First-principles data

DFT-LDA gives Sc4Se3S in Pm-3m a bulk modulus K of 103 GPa.

PET-OMat-S (machine-learned potential) predicts that Al5NAs4 in Imm2 has a bulk modulus K of 76 GPa.

DFT-LDA predicts that K3SeO4H in P-43m has a bulk modulus K of 34 GPa.

DFT (PBEsol) predicts that Zn3LiPt2Zr3 in P-62m has a bulk modulus K of 125 GPa.

PET-OMAD-S (machine-learned potential) predicts that B1 LaP has a bulk modulus K of 68 GPa. Experiment gives LaP (Fm-3m) a bulk modulus of 67 GPa.

PET-OMAD-S (machine-learned potential) gives Zn2AuBa in R-3m a bulk modulus K of 50 GPa.

rVV10 predicts that Ga4BrCl3 in Cm has a bulk modulus K of 18 GPa.

MACE-MPA-0 (machine-learned potential) gives InNi6Ta in P4/mmm a bulk modulus K of 179 GPa.

r2SCAN meta-GGA predicts that InOsO4 in P21/c (remark: doubtful) has a bulk modulus K of 208 GPa.

WC gives Cs3F2Cl in P-3m1 a bulk modulus K of 22 GPa.

GFN1-xTB (tight binding) gives AuNb7 in P4/mmm a bulk modulus K of 116 GPa.

MACE-MPA-0 (machine-learned potential) gives Ge5SnS5Te in P3m1 (remark: doubtful: it relaxed to a cell whose proportions differ from the given one's by over 8%) a bulk modulus K of 18 GPa.

HSE06 hybrid DFT gives Cu4AgLa in F-43m a bulk modulus K of 88 GPa.

DFT (PBEsol) gives NiSrSiN in P4/nmm a bulk modulus K of 112 GPa.

DFT (PBEsol) gives Ta2ZrCN2 in I4mm a bulk modulus K of 295 GPa.

DFT (PBEsol) gives Au3RhTi4 in I4/mmm a bulk modulus K of 177 GPa.

DFT (PBEsol) gives LiRbCsSb in P21/m a bulk modulus K of 13 GPa.

DFT (PBEsol) predicts that BiTiTe2 in P-6m2 has a bulk modulus K of 55 GPa.

DFT (PBEsol) predicts that La2ZnSiO6 in R-3 has a bulk modulus K of 182 GPa.

MACE-MPA-0 (machine-learned potential) gives La2NCl in R-3m a bulk modulus K of 63 GPa.

PET-OMat-S (machine-learned potential) predicts that NiMn3Fe2 in C2/m (remark: not the ground state) has a bulk modulus K of 121 GPa.

MACE-MPA-0 (machine-learned potential) gives NbTa5C2N4 in Amm2 a bulk modulus K of 296 GPa.

DFT (PBEsol) gives AlZnAsSe in R3m a bulk modulus K of 68 GPa.

DFT (PBEsol) gives SnZn2Sc3 in P4/mmm a bulk modulus K of 80 GPa.